When the model's 47 Si atoms bonded to four O in the amorphous SiO2 in a stack of sandwich of non-crystalline SiO2 between TaN(001) slabs (oxygen content raised by 4.0 atoms per nm²) is calculated with PBEsol on r2SCAN geometries (remark: atoms' shifts narrowly missed their lab check; one small model of the interface; the shift's zero is unsure by a few tenths of an eV; the frozen core made Si's shifts 12% too large in test molecules), the average Si 2p binding energy shift without final-state screening, with zero at the mean line in amorphous SiO2 at a distance of 3 to 5.5 Å from the metal is -0.04 eV, the min. initial-state Si 2p BE shift vs. the mean BE in a-SiO2, 3–5.5 Å from the metal is -0.52 eV and the max. initial-state Si 2p BE shift vs. the mean BE in a-SiO2, 3–5.5 Å from the metal is 0.51 eV.
When the model's 44 Si atoms bonded to four N in the amorphous Si3N4 in a stack of atomistic model 2 of a layer of SiO2 on top of Si3N4 is calculated with PBEsol on HSE06 geometries (remark: atoms' shifts narrowly missed their lab check; one small model of the interface; the frozen core made Si's shifts 12% too large in test molecules), the average initial-state Si 2p core-level shift relative to the mean binding energy inside the amorphous Si3N4 is -0.02 eV, the lowest initial-state shift ΔEB of the Si 2p level relative to its mean in the interior of the amorphous Si3N4 is -0.62 eV and the max. initial-state Si 2p BE shift (vs. mean BE inside the a-Si3N4) is 0.51 eV.
We ran PBEsol on HSE06 geometries on the model's 4 Si atoms bonded to two Ge, one O and one Si in the Si0.25Ge0.75 in a stack of SiO2/Si0.25Ge0.75(001) with the substrate at its relaxed lattice constant (remark: atoms' shifts narrowly missed their lab check; one small model of the interface; the alloy is an ordered stand-in; the frozen core made Si's shifts 12% too large in test molecules) and found that its mean Si 2p chemical shift (initial state) from the average binding energy in the bulk-like Si0.25Ge0.75 region is 0.51 eV, its minimum initial-state ΔBE(Si 2p) vs. mean line in the Si0.25Ge0.75 interior is 0.46 eV and its max ΔBE(Si 2p), initial state only, vs. the mean line inside the Si0.25Ge0.75 is 0.63 eV.
When the model's 2 Si atoms bonded to three Si and one H in the Si in a stack of Si4O5N2-covered Si(001) is calculated with PBEsol on HSE06 geometries (remark: atoms' shifts narrowly missed their lab check; one small model of the interface; the frozen core made Si's shifts 12% too large in test molecules), the mean initial-state Si 2p core-level shift (CLS), referenced to the average BE inside the Si is -0.42 eV, the lower end of the range of initial-state Si 2p binding energy shifts from the average line inside the Si is -0.45 eV and the maximum initial-state Si 2p core-level shift relative to the mean line inside the Si is -0.39 eV.
We ran PBEsol on HSE06 geometries on the model's 13 Si atoms bonded to four O in the amorphous SiO2 on the channel's upper face in a stack of (110) silicon with HfO2 over an interlayer of SiO2 (remark: atoms' shifts narrowly missed their lab check; one small model of the interface; the frozen core made Si's shifts 12% too large in test molecules; includes this model's interface dipole) and found that its mean initial-state Si 2p core-level shift (CLS), referenced to the average BE inside the Si is 1.28 eV, its lower end of the range of initial-state Si 2p binding energy shifts from the average line inside the Si is 0.91 eV and its maximum initial-state Si 2p core-level shift relative to the mean line inside the Si is 1.81 eV.
When the model's 32 Si atoms bonded to four O in the amorphous SiO2 in a stack of SiO2-covered Si(001) is calculated with PBEsol on HSE06 geometries (remark: atoms' shifts narrowly missed their lab check; one small model of the interface; the frozen core made Si's shifts 12% too large in test molecules; includes this model's interface dipole), the mean initial-state Si 2p core-level shift (CLS), referenced to the average BE inside the Si is 1.45 eV, the lower end of the range of initial-state Si 2p binding energy shifts from the average line inside the Si is 1.01 eV and the maximum initial-state Si 2p core-level shift relative to the mean line inside the Si is 1.91 eV.
When the model's 35 Si atoms bonded to four O in the amorphous SiO2 in a stack of amorphous Al2O3 on an amorphous SiO2 substrate is calculated with PBEsol on HSE06 geometries (remark: atoms' shifts narrowly missed their lab check; one small model of the interface; the frozen core made Si's shifts 12% too large in test molecules), the average initial-state Si 2p core-level shift relative to the mean binding energy inside the amorphous SiO2 is -0.02 eV, the lowest initial-state shift ΔEB of the Si 2p level relative to its mean in the interior of the amorphous SiO2 is -0.62 eV and the max. initial-state Si 2p BE shift (vs. mean BE inside the a-SiO2) is 1.27 eV.
We ran PBEsol on HSE06 geometries on the model's 20 Si atoms bonded to four Si in the Si0.75Ge0.25 in a stack of nitrided SiO2 on Si0.75Ge0.25(110) strained to Si (remark: atoms' shifts narrowly missed their lab check; one small model of the interface; the frozen core made Si's shifts 12% too large in test molecules) and found that its mean Si 2p chemical shift (initial state) from the average binding energy in the bulk-like Si0.75Ge0.25 region is -0.09 eV, its minimum initial-state ΔBE(Si 2p) vs. mean line in the Si0.75Ge0.25 interior is -0.36 eV and its max ΔBE(Si 2p), initial state only, vs. the mean line inside the Si0.75Ge0.25 is 0.22 eV.